compound & space group & method & DD-r²SCANH Eg(min. direct) − Eg(fundamental) [eV] \\
\hline
rhombohedral KYO2 & R-3m & DD-r²SCANH with spin-orbit coupling & 0.20 \\
Hf(HPO3)2 & P-3m1 & DD-r²SCANH with spin-orbit coupling & 0.00 \\